Calculated properties

| crystal | symmetry | case | method | remark | result |
|---|---|---|---|---|---|
| reaction CoCl<sub>2</sub>* + H* → CoCl* + HCl* on Si-terminated CoSi<sub>2</sub>(111) | - | - | rev-vdW-DF2 | this method puts whole depositions too far uphill | ΔE of reaction with adsorbates at infinite separation 1.02 eV |
| columnar-ordered Sc-substituted wurtzite GaN (Sc on 16.7% of cation sites, filled columns parallel to the c axis) | - | fully relaxed Ga<sub>40</sub>Sc<sub>8</sub>N<sub>48</sub> supercell | r²SCAN+rVV10 | this method missed its lab check | basal-plane high-frequency permittivity ε<sub>∞</sub>,11, 3 ∥ c 5.59; high-frequency relative permittivity ε<sub>∞</sub> along c 5.70 |
| B in place of Al paired with Sc in place of Al at the 180° domain wall on (11-20) in wurtzite AlN | - | the armchair inversion boundary, charge 0, defect at (0.333, 0.667, 0) and (-0.667, -0.333, 0) of the non-polar parent's cell, one defect per 107 Å² of wall, wall moving held flat | PBEsol on r²SCAN+rVV10 geometries | not checked against measurements | E<sub>a</sub> for domain-wall motion past the defect (overall, easy direction) 2.106 eV; highest overall energy barrier for domain-wall motion past the defect in the harder direction 2.106 eV; domain-wall motion barrier without the defect, for the same wall area 1.873 eV |
| Ti(NH<sub>2</sub>)Br<sub>4</sub>* → TiBr<sub>4</sub>* + NH<sub>2</sub>* on N/Ti-terminated TiN(100) | - | - | harmonic transition-state theory on RPBE//rev-vdW-DF2 | - | lg(k<sub>fwd</sub>/s⁻¹) at 200 °C 0.7; lg(k<sub>fwd</sub>/s⁻¹) at 300 °C 2.8; lg(k<sub>fwd</sub>/s⁻¹) at 400 °C 4.3; common logarithm of the rate constant of the back reaction in s⁻¹ per site, at 300 °C and unit coverages 1.9 |
| reaction MoH(EtCp)2* → MoH(EtCp)* + (EtCp)* on Mo(110) | - | - | r²SCAN+rVV10//rev-vdW-DF2 | this method puts whole depositions too far uphill | ΔE of reaction with adsorbates at infinite separation -0.30 eV |
| perovskite-phase SrTiO<sub>3</sub> with 2 indium substituted for titanium and 1 oxygen vacancy for every 4 formula units | - | minimum-energy configuration among those sampled, fully optimized, Cm symmetry, a ≤ b ≤ c in pseudocubic notation | PBEsol on r²SCAN+rVV10 geometries | not checked against measurements | avg. Ti Born effective charge (BEC, aa component) 4.91 e; average Z*<sub>bb</sub>(Ti) 4.50 e; mean Z*<sub>cc</sub>(Ti) 4.99 e; avg. O Born effective charge (BEC, aa component) -2.51 e; average Z*<sub>bb</sub>(O) -2.33 e; mean Z*<sub>cc</sub>(O) -2.42 e |
| methylated a-SiO<sub>2</sub> representing SiOCH, with surface densities of 2.8 nm⁻² for Si-CH<sub>3</sub> and 1.4 nm⁻² for OH | - | reaction O-H* + HfCl4 → O-HfCl3* + HCl, A = 1.45 nm² per cell | rev-vdW-DF2//r²SCAN+rVV10 | not checked against measurements; one patch of a glass that a learned potential made; the slab may have a lower form | ΔE<sub>rxn</sub> (separated reactants → adsorbed products) -0.45 eV; overall energy change of reaction from isolated reactants to isolated products -0.17 eV; ΔE<sub>r</sub> for non-interacting reactants going to non-interacting products, with the surface annealed -0.26 eV; by-product desorption energy 0.27 eV |
| polar orthorhombic (Pca21) ZrO2 with Fe on 6.25% of the cation sites and compensating vacancies on 1.56% of the O sites | - | stress-free, one quasi-random Zr30Fe2O63 cell | DFT-r2SCAN | not checked against measurements | lattice parameter a 5.275 angstrom; b lattice parameter 5.060 angstrom; c lattice parameter 5.095 angstrom |
| L12 Ni<sub>3</sub>Sn | #221 | crystal structure from r2SCAN | r²SCAN+SOC + Boltzmann transport with a constant mean free path | the same calculation in r2SCAN missed its lab check; the mean Hall coefficient's sign depends on the scattering that is assumed | ordinary low-field Hall coefficient R<sub>H</sub> at 295 K (negative for electrons) 5.28 ×10⁻¹⁰ m³/C |
| isolated neutral N–Cr diatomic system | - | lowest electronic state found, relative to the separated-atom limit | scalar-relativistic MP2 | not checked against measurements | interaction energy ΔE<sub>int</sub> at 0.1 Å 12036.3 eV; interaction energy ΔE<sub>int</sub> at 0.125 Å 8406.1 eV; interaction energy ΔE<sub>int</sub> at 0.15 Å 6143.9 eV; interaction energy ΔE<sub>int</sub> at 0.2 Å 3540.8 eV; interaction energy ΔE<sub>int</sub> at 0.25 Å 2190.9 eV; interaction energy ΔE<sub>int</sub> at 0.3 Å 1441.2 eV |
| monoclinic HfO<sub>2</sub> (P21/c) alloyed with La and Ta at 6.25% and 6.25% of the metal sites, respectively | - | cell and ions relaxed to zero stress, single Hf<sub>28</sub>La<sub>2</sub>Ta<sub>2</sub>O<sub>64</sub> SQS cell | HSE06 on r²SCAN+rVV10 geometries | not checked against measurements | HOMO energy relative to the polar Pca2_1 phase, anion-aligned 0.01 eV; conduction band minimum relative to that of the polar Pca21 phase (aligned at the anions) -0.08 eV |
| a-Al<sub>2</sub>O<sub>3</sub> with an OH site density of 7.2 sites/nm² | - | reaction [C6H5S]* + MoCl5 → Cl* + [C6H5S]MoCl4 at a full inhibitor layer of benzenethiol (bound by PhSH + OH* → C6H5S* + H2O; 2.7 per nm²), 1.11 nm² supercell, gas pressure 10 Pa | transition-state theory on r²SCAN+rVV10 | not checked against measurements; a higher saddle may lie on the way; a lower path may exist; from a constrained structure, not a true saddle; in the adsorbed product the ligand only bridges to the surface; one patch of a glass that a learned potential made; the slab has a lower form; the top may be a constrained point on the way into the layer; with estimated vibrations | common logarithm of the rate coefficient for the reverse process (per second) at 400 °C 7.0 |
| clean Si(001) 2×1 | - | reaction S (adatom) + Si (top layer) → S (top layer) + Si (adatom) (incorporation of an adatom), A = 2.36 nm² per surface cell | r²SCAN+rVV10 | not checked against measurements | incorporation energy (negative if favourable) 0.56 eV |
| gas-phase ligand exchange Ir(acac)(CO)2 + AlH3 → IrH(CO)2 + AlH2(acac) | - | acac: acetylacetonate | PW6B95-D3(BJ)//ωB97X-D3(BJ) | not checked against measurements; part of the path wasn't followed, so the barrier may be higher | singlet TS enthalpy at 298 K with respect to the isolated reactants (step 1 of 2) -58.7 kJ mol⁻¹ |
| ZnSe | - | Al interstitial defect | r²SCAN with HSE06 band edges | a lower state may be missing; the guest may have taken a host atom's site; such peaks were too low in GaN | E<sub>em</sub> (radiative h⁺ capture, initial charge +1) 0.77 eV |
| gas-phase reaction SiH(NMe2)3 + HF → SiHF(NMe2)2 + HNMe2 | - | - | transition-state theory on ωB97M-V//PBE0-D3(BJ) | not checked against measurements; the barrier from the reactants' complex may be much higher | log10 of the pseudo-first-order rate constant in s⁻¹ at 100 Pa of co-reactant and 200 °C 1.8; log10 of the pseudo-first-order rate constant in s⁻¹ at 100 Pa of co-reactant and 300 °C 1.9; log10 of the pseudo-first-order rate constant in s⁻¹ at 100 Pa of co-reactant and 400 °C 1.9 |
| the gas-phase dissociative electron attachment e⁻ + C2HCl3 → CCl2CH + Cl⁻ | - | parent molecule: trichloroethylene | r²SCAN-D4//ωB97X-D3(BJ) | not checked against measurements | thermodynamic threshold energy at 0 K 0.33 eV |
| m-HfO<sub>2</sub> | - | N interstitial defect, in the lowest-energy configuration along its migration path | DFT-PBEsol | not checked against measurements | lowest principal value of the elastic dipole tensor for q = +3, E<sub>F</sub> = E<sub>VBM</sub> (positive = expansive) 2.1 eV; intermediate principal component of the defect elastic dipole in charge state +3, Fermi energy at the valence-band maximum, positive for a defect that expands the host 9.5 eV; highest elastic dipole principal value for the defect with charge +3, Fermi level at the top of the valence band (expansion positive) 16.8 eV |
| cubic W | #229 | vacancy-trapped nitrogen, N coordinated by 5 W | DFT-r2SCAN | - | N vibrational energy ħω (lowest of three modes, frozen host lattice) 64 meV; energy quantum of the second-highest of the three localised nitrogen vibrations with the host held fixed 64 meV; highest N vibrational frequency ħω in the rigid-lattice approximation 71 meV |
| β-Si3N4(0001) with 6.0 NH2 and 6.0 NH per nm² | - | surface N atom (bonded to Si, and to W of the adsorbate; accepting an H bond from N; level with the adsorbate-free surface's top heavy atom) beside the adsorbed product of the step N-H* + WCl5 → N-WCl4* + HCl, coverage 0.67 per nm² | HSE06 ΔSCF on r²SCAN+rVV10 geometries | its lab check passed, but had no case like this; the product may have lower forms | N 1s core-electron binding energy (CEBE) from the adsorbate-free substrate's vacuum level on a scale anchored to one measured line 401.00 eV; binding energy offset of the nitrogen 1s photoemission peak from the substrate's own peak 0.57 eV |
| TiN(001)/m-ZrO<sub>2</sub>(010)/TiN(001) (+5.5 O/nm²) | - | O atom (bonded to 2 Ti at 1.93 to 2.07 Å and 1 Zr at 2.13 Å; 2.0 Å into the monoclinic ZrO2(010) from the electrode's outer plane) in a stack | r²SCAN ΔSCF | atoms' shifts narrowly missed their lab check; one small model of the interface; the oxide's binding energies are probably too high | E<sub>B</sub>(O 1s) relative to E<sub>F</sub>, calibrated to one measured peak 529.73 eV |
| excess oxygen atom in a-WSi<sub>2</sub> | - | average over simulation cells, zero-point energy not included | PBEsol on rescaled r²SCAN geometries | not checked against measurements; the glass itself settled at a site, which makes this unsure; a learned potential made the glass | solution energy per atom at the energetically most favourable site, relative to spin-triplet O<sub>2</sub>(g) -2.86 eV |
| TiO<sub>2</sub> (anatase) | - | (112) epitaxial film at a biaxial misfit strain of +2%, C2/c phase | G0W0@PBEsol on r²SCAN+rVV10 geometries | not checked against measurements | calculated electronic band gap 3.84 eV |
| an O vacancy holding one H in amorphous In-Ga-Zn oxide (In:Ga:Zn = 2:1:1) | - | charge -1, with H bonded to Ga at 1.59 Å, Zn at 2.00 Å, and 2.38 Å from the nearest O | DFT-r2SCAN | a learned potential made the glass; this method's wavenumbers just missed their lab check | maximum harmonic vibrational wavenumber of H 1722 cm-1; Bader charge of the hydrogen atom -0.45 e |